{"formula": "Zn2MnS3", "sg": "Cc", "xc": "r²SCAN", "minimum magnon velocity v_min [km/s]": 0.61}
{"formula": "La4Rh3 on AlGaSb2(110)", "xc": "r²SCAN", "interfacial energy [J m-2]": -0.88}
{"formula": "3R-copper indium oxide", "case": "In antisite on the Cu site (In_Cu), in the growth that favours it most", "xc": "r²SCAN with HSE06 band edges", "remark": "further charges may be stable", "ΔE_f(q = +2) with the Fermi energy at the VBM [eV]": 0.73}
{"formula": "SrCr2P2", "sg": "I4/mmm", "xc": "r²SCAN", "T_N [K]": 833, "mean-field critical temperature [K]": 1240, "Θ_CW [K]": 574, "spin-wave velocity along the fastest direction [km/s]": 39, "minimum magnon velocity v_min [km/s]": 30}
{"formula": "TiFeRhSi", "sg": "F-43m", "xc": "r²SCAN + SOC", "orbital moment of Fe for c-axis magnetisation [μ_B]": 0.018, "local orbital moment on Fe for spin quantisation along the a axis [μ_B]": 0.019}
{"formula": "RbBiVI6", "sg": "P312", "xc": "r²SCAN+U+rVV10 shifted to the HSE06 gap", "direct optical absorption onset E_onset at 10 μm⁻¹ [eV]": 3.86}
{"formula": "Ca3Pt2Si4", "sg": "C2/m", "xc": "r²SCAN", "Pt-site V_zz [×10²¹ V/m²]": 12.5, "asymmetry parameter of the electric field gradient at Pt": 0.53}
{"formula": "RbTlMnBr6", "sg": "P-31c", "xc": "r²SCAN + SOC", "MAE per unit volume [MJ/m³]": -0.14, "magnetic anisotropy energy (MAE) [meV per magnetic atom]": -0.28}
{"formula": "zirconium(IV) nitride", "sg": "Pnma", "case": "Nb-on-Zr substitution (Nb_Zr), site 4c at 0.07 0.25 0.12, in equilibrium with the phases into which the crystal would decompose", "xc": "r²SCAN with HSE06 band edges", "remark": "further charges may be stable", "formation energy (E_F = E_g/2) [eV]": -0.32}
{"formula": "BaAg2SnSe4", "sg": "I222", "case": "Ag on Ba's site, in the growth that favours it most", "xc": "r²SCAN+rVV10 with HSE06 band edges", "ΔE_f(q = -3) with the Fermi energy at the VBM [eV]": 2.55}
{"formula": "MnPtSi", "sg": "Pnma", "xc": "r²SCAN", "asymmetry parameter of the electric field gradient at Mn": 0.20, "Pt-site V_zz [×10²¹ V/m²]": -6.65, "asymmetry parameter of the electric field gradient at Pt": 0.67}
{"formula": "Co3Ni", "sg": "P-6m2", "xc": "r²SCAN + SOC", "MAE per unit volume [MJ/m³]": 0.26, "magnetic anisotropy energy (MAE) [meV per magnetic atom]": 0.017, "anisotropy field B_a [T]": 0.38, "magnetic hardness parameter κ": 0.34, "theoretical limit of the magnetic energy product (BH)_max [kJ/m³]": 393}
{"formula": "MnCoRh4Ga2", "sg": "P4/mmm", "xc": "r²SCAN", "Mn-site V_zz [×10²¹ V/m²]": -0.39, "asymmetry parameter of the electric field gradient at Mn": 0.00, "magnitude of C_Q(Mn) [MHz]": 3.13, "max. NQR freq. (Mn) [MHz]": 0.938, "Co-site V_zz [×10²¹ V/m²]": -15.2, "asymmetry parameter of the electric field gradient at Co": 0.00}
{"formula": "BaCaMgBi2", "sg": "Cmc2_1", "case": "p-type conduction", "xc": "HSE06 + SOC", "S (600 K, doping 1e+18 cm⁻³) [μV/K]": 39}
{"formula": "Ba2RuIrGe2", "sg": "P-4m2", "xc": "r²SCAN+rVV10", "magnitude of C_Q(Ru) [MHz]": 36.8, "max. NQR freq. (Ru) [MHz]": 11.0, "Ir-site V_zz [×10²¹ V/m²]": 16.3, "asymmetry parameter of the electric field gradient at Ir": 0.00, "magnitude of C_Q(Ir) [MHz]": 321, "max. NQR freq. (Ir) [MHz]": 161}
{"formula": "La8PdGe2", "sg": "C2/m", "xc": "r²SCAN", "magnitude of C_Q(Ge) [MHz]": 11.8, "max. NQR freq. (Ge) [MHz]": 1.97}
{"formula": "Mo(110) on SiO2(111) (α-cristobalite structure)", "xc": "r²SCAN+rVV10 with HSE06 band edges", "Schottky barrier to the conduction band [eV]": 3.91, "experimental value": "Mo on SiO2 (amorphous): Schottky barrier for electrons 3.4 eV (film, 300 K, photoelectric threshold, metal into oxide, internal photoemission)"}
{"formula": "RbUOsO6", "sg": "Imma", "xc": "r²SCAN", "asymmetry parameter of the electric field gradient at Rb": 0.24, "Os-site V_zz [×10²¹ V/m²]": -18.9, "asymmetry parameter of the electric field gradient at Os": 0.12}
{"formula": "NaNiIO6", "sg": "P312", "case": "p-type conduction", "xc": "HSE06 + SOC", "remark": "The holes are so heavy that they may hop rather than move in bands, which the calculation assumes", "peak thermoelectric power factor per relaxation time at 300 K [×10¹⁰ W/(m K² s)]": 19, "peak thermoelectric power factor per relaxation time at 600 K [×10¹⁰ W/(m K² s)]": 25, "peak thermoelectric power factor per relaxation time at 900 K [×10¹⁰ W/(m K² s)]": 24}
{"formula": "Pd4PtAg5", "sg": "P-1", "xc": "r²SCAN", "Pt-site V_zz [×10²¹ V/m²]": -2.26, "asymmetry parameter of the electric field gradient at Pt": 0.93}
{"formula": "KNiFe2Cl8", "sg": "C2/m", "xc": "HSE", "max. abs. magnetic moment per Fe atom (within atomic spheres) [μ_B]": 4.05, "max. abs. magnetic moment per Ni atom (within atomic spheres) [μ_B]": 1.66, "max. abs. magnetic moment per Cl atom (within atomic spheres) [μ_B]": 0.19}
{"formula": "ScPdPt2", "sg": "P4/mmm", "xc": "r²SCAN", "Pt-site V_zz [×10²¹ V/m²]": -10.4, "asymmetry parameter of the electric field gradient at Pt": 0.28}
{"formula": "Ag3Au2Sn", "sg": "Fddd", "xc": "r²SCAN", "Au-site V_zz [×10²¹ V/m²]": 3.77, "asymmetry parameter of the electric field gradient at Au": 0.73, "magnitude of C_Q(Au) [MHz]": 49.9, "max. NQR freq. (Au) [MHz]": 27.1}
{"formula": "La4As2O4S5", "sg": "P1", "xc": "r²SCAN + SOC", "intrinsic thermopower along the most conductive direction at 900 K [μV/K]": -26, "intrinsic Seebeck coefficient along the second most conductive axis at 900 K [μV/K]": -680, "900 K undoped thermopower along the axis of third-highest σ [μV/K]": -258}
{"formula": "SrCa2O3", "sg": "P-3m1", "case": "N-on-O substitution (N_O), site 1b at 0 0 0.5, in the growth that favours it most", "xc": "r²SCAN with HSE06 band edges", "ΔE_f(q = +2) with the Fermi energy at the VBM [eV]": -0.42, "ΔE_f(q = 0) with the Fermi energy at the VBM [eV]": 1.22, "ΔE_f(q = -1) with the Fermi energy at the VBM [eV]": 3.72}
{"formula": "scandium niobate", "sg": "Pnc2", "case": "Mg-on-Sc substitution (Mg_Sc), in the growth that favours it most", "xc": "r²SCAN with HSE06 band edges", "formation energy (E_F = E_g/2) [eV]": 0.41}
{"formula": "magnesium orthosilicate", "sg": "Cmc2_1", "case": "P-on-Si substitution (P_Si)", "xc": "r²SCAN with HSE06 band edges", "transition level (+1/−1) above E_v [eV]": 4.64, "transition level (+1/−1) below E_c [eV]": 2.10}
{"formula": "RbKHgZnAs2", "sg": "P3m1", "xc": "r²SCAN+rVV10", "Hg-site V_zz [×10²¹ V/m²]": 57.3, "asymmetry parameter of the electric field gradient at Hg": 0.00, "magnitude of C_Q(Hg) [MHz]": 537, "max. NQR freq. (Hg) [MHz]": 268}
{"formula": "Fd-3m Bi2Sn2O7(110) on Pca21 ZrO2(110)", "xc": "r²SCAN+rVV10 with HSE06 band edges", "remark": "this method missed its lab check", "conduction-band offset (Bi2Sn2O7 minus ZrO2) [eV]": -2.09}
{"formula": "Y2NbIr3", "sg": "P6_3/mmc", "xc": "r²SCAN", "Ir-site V_zz [×10²¹ V/m²]": 17.1, "asymmetry parameter of the electric field gradient at Ir": 0.62, "magnitude of C_Q(Ir) [MHz]": 337, "max. NQR freq. (Ir) [MHz]": 179}
{"formula": "diamond-cubic germanium", "case": "interstitial H atom (H_i)", "xc": "HSE", "transition level (+1/−1) above E_v [eV]": 0.47}
{"formula": "C26H46Si2", "sg": "P-1", "xc": "r²SCAN+rVV10", "mean net atomic charge of H from Bader analysis [e]": -0.01}